formula, symmetry, system, functional, remark, result
monoclinic HfO2, P21/c, "La on Hf's site next to W on Hf's site, charge -1, spin 1, about C1 symmetry, nucleus: O with 1 W at 2.00 Å, 1 Hf at 2.03 Å and 1 La at 2.41 Å, 2.0 Å from the atom with the most spin", PBEsol on HSE06 geometries, -, "isotropic hyperfine parameter a for ¹⁷O 1.33 MHz; axial component of the ¹⁷O hyperfine tensor, (A∥ − A_iso)/2 -2.52 MHz; ¹⁷O quadrupole coupling constant -2.68 MHz; Voronoi atomic spin population ρ 0.071 electrons"
wurtzite zinc monoxide, -, "substitutional Ag impurity at the Zn site complexed with a substitutional Mg impurity at the Zn site, charge 0, spin 1/2, about C1 symmetry, nucleus: O with 3 Zn at 1.95 to 1.96 Å and 1 Ag at 2.23 Å, 2.23 Å from the atom with the most spin", r²SCAN on HSE06 geometries, in a test radical the isotropic part was over 25% off the all-electron value, "isotropic hyperfine parameter a for ¹⁷O -29.0 MHz; axial component of the ¹⁷O hyperfine tensor, (A∥ − A_iso)/2 -19.5 MHz"
ordered Hf₀.₅Zr₀.₅O₂, Pc, "substitutional Co impurity at the Hf site, polar orthorhombic phase, Hf and Zr in alternate (001) planes, charge +1, spin 1, about C1 symmetry, nucleus: O with 2 Hf at 2.01 to 2.23 Å and 1 Zr at 2.16 Å, 4.01 Å from the atom with the most spin", r²SCAN on HSE06 geometries, "a lower, rearranged state exists; the ground state is unsure; in a test radical the isotropic part was over 25% off the all-electron value", "isotropic hyperfine parameter a for ¹⁷O -5.22 MHz; axial component of the ¹⁷O hyperfine tensor, (A∥ − A_iso)/2 -4.49 MHz"
cubic yttrium sesquioxide, Ia3̄, "substitutional F impurity at the O site complexed with H in an interstitial position, charge -1, spin 1/2, about C1 symmetry, nucleus: O with 4 Y at 2.22 to 2.30 Å, 4.05 Å from the atom with the most spin", DD-PBE0 on HSE06 geometries, -, "isotropic hyperfine parameter a for ¹⁷O -15.3 MHz; axial component of the ¹⁷O hyperfine tensor, (A∥ − A_iso)/2 -3.57 MHz; Voronoi atomic spin population ρ 0.065 electrons"
anatase titanium(IV) oxide, -, "substitutional N impurity at the O site complexed with a substitutional Y impurity at the Ti site, charge +1, spin 1/2, about Cs symmetry, nucleus: O with 1 N at 1.34 Å and 3 Ti at 2.03 to 2.66 Å, 1.34 Å from the atom with the most spin", r²SCAN on HSE06 geometries, in a test radical the isotropic part was over 25% off the all-electron value, "isotropic hyperfine parameter a for ¹⁷O -45.7 MHz; axial component of the ¹⁷O hyperfine tensor, (A∥ − A_iso)/2 -51.3 MHz"
4H-carborundum, -, "substitutional O impurity at the C site complexed with a substitutional Sc impurity at the Si site, 4H polytype, charge 0, spin 1/2, on the hexagonal site of C and the quasi-cubic site of Si, about C1 symmetry, nucleus: O with 2 Si at 1.73 Å and 1 Sc at 2.05 Å, part of the defect, 2.54 Å from the atom with the most spin", DD-PBE0 on HSE06 geometries, -, "isotropic hyperfine parameter a for ¹⁷O -102 MHz; axial component of the ¹⁷O hyperfine tensor, (A∥ − A_iso)/2 -10.9 MHz; ¹⁷O quadrupole coupling constant -5.28 MHz; Voronoi atomic spin population ρ 0.101 electrons"
α-aluminum(III) oxide, R3̄c, "substitutional Zn impurity at the Al site complexed with an Al vacancy, charge -2, spin 1, about C1 symmetry, nucleus: O with 2 Al at 1.85 to 1.90 Å and 1 Zn at 2.12 Å, 3.25 Å from the atom with the most spin", r²SCAN on HSE06 geometries, in a test radical the isotropic part was over 25% off the all-electron value, "isotropic hyperfine parameter a for ¹⁷O -44.2 MHz; axial component of the ¹⁷O hyperfine tensor, (A∥ − A_iso)/2 -53.2 MHz"
ZrSiO4, I41/amd, "Y on Zr's site next to a vacancy of O, charge 0, spin 1/2, about Cs symmetry, nucleus: O with 1 Si at 1.63 Å and 2 Zr at 2.13 to 2.32 Å, 3.31 Å from the atom with the most spin, mean of 2 alike", PBEsol on HSE06 geometries, this charge is never the stable one, "isotropic hyperfine parameter a for ¹⁷O -2.78 MHz; axial component of the ¹⁷O hyperfine tensor, (A∥ − A_iso)/2 -1.66 MHz; Voronoi atomic spin population ρ 0.020 electrons"
rock-salt magnesium monoxide, -, "substitutional B impurity at the Mg site complexed with a substitutional Sc impurity at the Mg site, charge +1, spin 1/2, about Cs symmetry, nucleus: O with 1 B at 1.54 Å and 5 Mg at 2.10 to 2.38 Å, 1.54 Å from the atom with the most spin", DD-PBE0 on HSE06 geometries, -, "isotropic hyperfine parameter a for ¹⁷O -63.9 MHz; axial component of the ¹⁷O hyperfine tensor, (A∥ − A_iso)/2 -6.85 MHz; ¹⁷O quadrupole coupling constant -4.28 MHz; Voronoi atomic spin population ρ 0.048 electrons"
tetragonal strontium titanium trioxide, I4/mcm, "substitutional Co impurity at the Ti site, charge -1, spin 2, about C1 symmetry, nucleus: O with 1 Ti at 1.87 Å, 1 Co at 2.01 Å and 4 Sr at 2.68 to 2.80 Å, 2.01 Å from the atom with the most spin, mean of 4 alike", PBEsol on HSE06 geometries, the ground state is unsure; some of the distortion may be the host's own, "isotropic hyperfine parameter a for ¹⁷O -15.4 MHz; axial component of the ¹⁷O hyperfine tensor, (A∥ − A_iso)/2 -3.30 MHz; ¹⁷O quadrupole coupling constant -1.51 MHz; Voronoi atomic spin population ρ 0.103 electrons"
hafnon (hafnium(IV) silicate), -, "substitutional La impurity at the Hf site complexed with H in an interstitial position, charge -1, spin 1/2, about C1 symmetry, nucleus: O with 1 Si at 1.64 Å and 2 Hf at 2.12 to 2.20 Å, 2.14 Å from the atom with the most spin", PBEsol on HSE06 geometries, this charge is never the stable one, "isotropic hyperfine parameter a for ¹⁷O -24.5 MHz; axial component of the ¹⁷O hyperfine tensor, (A∥ − A_iso)/2 -8.02 MHz; ¹⁷O quadrupole coupling constant 2.59 MHz; Voronoi atomic spin population ρ 0.047 electrons"
cubic gallium monoarsenide, -, "antisite As on the Ga sublattice complexed with a substitutional O impurity at the As site, charge 0, spin 1/2, about C3v symmetry, nucleus: O with 3 Ga at 1.98 Å, part of the defect, 3.11 Å from the atom with the most spin", r²SCAN on HSE06 geometries, this charge is never the stable one; the cell is far too small for this state; in a test radical the isotropic part was over 25% off the all-electron value, "isotropic hyperfine parameter a for ¹⁷O -160 MHz; axial component of the ¹⁷O hyperfine tensor, (A∥ − A_iso)/2 -1.68 MHz"
argutite (germanium(IV) oxide), -, "substitutional Al impurity at the Ge site complexed with a substitutional Ga impurity at the Ge site, charge 0, spin 1, about Cs symmetry, nucleus: O with 2 Ge at 1.85 to 1.89 Å and 1 Al at 1.89 Å, 2.68 Å from the atom with the most spin, mean of 2 alike", r²SCAN on HSE06 geometries, in a test radical the isotropic part was over 25% off the all-electron value, "isotropic hyperfine parameter a for ¹⁷O -2.83 MHz; axial component of the ¹⁷O hyperfine tensor, (A∥ − A_iso)/2 -3.69 MHz"
monoclinic zirconium(IV) oxide, -, "substitutional Al impurity at the Zr site complexed with a substitutional Sc impurity at the Zr site, charge -1, spin 1/2, about C1 symmetry, nucleus: O with 1 Al at 1.86 Å and 2 Zr at 2.04 to 2.16 Å, 2.66 Å from the atom with the most spin", DD-PBE0 on HSE06 geometries, this charge is never the stable one, "isotropic hyperfine parameter a for ¹⁷O -6.49 MHz; axial component of the ¹⁷O hyperfine tensor, (A∥ − A_iso)/2 -6.00 MHz; ¹⁷O quadrupole coupling constant -0.97 MHz; Voronoi atomic spin population ρ 0.033 electrons"
A-type lanthanum sesquioxide, -, "substitutional Mn impurity at the La site, charge 0, spin 2, about C1 symmetry, nucleus: O with 1 Mn at 1.89 Å and 3 La at 2.41 to 2.53 Å, 1.89 Å from the atom with the most spin, mean of 2 alike", r²SCAN on HSE06 geometries, in a test radical the isotropic part was over 25% off the all-electron value, "isotropic hyperfine parameter a for ¹⁷O -1.97 MHz; axial component of the ¹⁷O hyperfine tensor, (A∥ − A_iso)/2 2.42 MHz"
beta-Ga2O3, C2/m, "Hf on Ga's site next to interstitial O, charge 0, spin 1/2, on the Ga site with 6 O at a mean 2.00 Å, about C1 symmetry, nucleus: O with 2 Ga at 1.86 to 1.92 Å, 1 Hf at 2.05 Å and 1 O at 2.05 Å, 2.05 Å from the atom with the most spin", r²SCAN on HSE06 geometries, this charge is never the stable one; in a test radical the isotropic part was over 25% off the all-electron value, "isotropic hyperfine parameter a for ¹⁷O -60.5 MHz; axial component of the ¹⁷O hyperfine tensor, (A∥ − A_iso)/2 -47.3 MHz"